Calculations on AcTeSe [P4bm] with r2SCAN+rVV10 yield a ratio of the second-greatest to the greatest of the three principal plasma energies of 1.
With r²SCAN, we obtain for AlVTi2C2 [P6_3/mmc] a net moment of 0.00 μB/atom.
With r2SCAN+rVV10, we obtain for GaZn2NaTe4 [I-42m] a volume of 30.7 Å³/atom.
With r²SCAN, we obtain for epsilon-Ti2N [P42/mnm] a phonon-limited resistivity at 300 K of 23.1 μΩ cm.
With a calculation of effective masses (r2SCAN on HSE06+D3's structure, without spin-orbit coupling), we obtain for InTeI [P2_1/c] a mean hole mass of 0.87 mₑ, a density-of-states mass of the electrons of 0.98 mₑ, an electron mass in the lightest direction of 0.39 mₑ, an electron mass in the heaviest direction of 2.86 mₑ, an electrons' distance to the next band at their edge of 0.16 eV and a density-of-states mass of the holes of 1.12 mₑ.
Calculations on Bi2SrO6 [P-31m] (temperature: 300) with Boltzmann equation in PET-MAD, on a structure that the potential relaxed and DFT didn't yield a share of the lattice thermal conductivity that is tunnelling between modes at 300 K by the Boltzmann equation in a learned potential of 3 %, a share of the heat-carrying phonons' scattering that is by four-phonon collisions at 300 K by the Boltzmann equation in a learned potential of 6 % and a free path beyond which half of the heat is carried at 300 K by the Boltzmann equation in a learned potential of 36.9 nm.
With r2SCAN with independent particles and r2SCAN's gap, where absorption reaches 1 per μm, we obtain for Sn2CdMgP4 [I-42m] a photon energy at which absorption reaches 1 per μm of 0.92 eV.
Calculations on chalcopyrite-type LiPN2 with r2SCAN+rVV10 yield a density of 2.97 g/cm³, an energy above competing phases of -216 meV/atom and a cohesive energy of 4.70 eV/atom.
Calculations on RbNd2CuS4 [Cmcm] with HSE06 (remark: 4f levels left out) yield a calculated band gap of 1.81 eV.
As measured, CdSb (orthorhombic, Pbca) has a density of 6.98 g/cm³. Calculations on CdSb [Immm] with r²SCAN yield a density of 7.56 g/cm³, an energy above competing phases of 145 meV/atom, a cohesive energy of 1.77 eV/atom and a states at Fermi level of 0.46 per eV per atom.
Calculations on AlInCs2Cl6 [Fm-3m] with r2SCAN+rVV10 yield a volume of 29.9 Å³/atom.
Calculations on orthorhombic inverse perovskite Ca3SiO [Pnma] with r2SCAN+rVV10 yield a density of 2.65 g/cm³ and a cohesive energy of 4.54 eV/atom.
With r²SCAN, we obtain for GeSi3O8 [C2] a hydrostatic piezoelectric coefficient of 0.8 pC/N, a least principal strain coefficient in a field along the polar axis of -1.5 pC/N, a largest piezoelectric shear coefficient of 3.2 pC/N and a largest coupling of a shear thickness vibration of 0.5 %.
Calculations on KHS [R3m] with r2SCAN+rVV10 yield a calculated band gap of 3.84 eV.
Calculations on Al3InY2 [P6_3/mmc] with r²SCAN yield a volume of 21.4 Å³/atom.
Calculations on Cu2BaSb2 [P4/nmm] with r²SCAN yield a share of sunlight that a flat surface absorbs of 50 %, a plasmonic quality −ε1/ε2 at 633 nm of 0.00, a reflectance at 633 nm of 34 % and a transmittance of daylight through a film 10 nm thick of 34 %.